Calculations on Ti substituting for Ga (Ti_Ga) in cubic GaAs with HSE06 hybrid DFT yield a zero phonon line (electron capture at charge +1) of 1.04 eV, a relaxation energy (electron capture at charge +1) of 0.13 eV, a mean phonon energy (electron capture at charge +1) of 28 meV, an emission peak if radiative (electron capture at charge +1) of 0.91 eV and an emission width at 300 K (electron capture at charge +1) of 0.20 eV.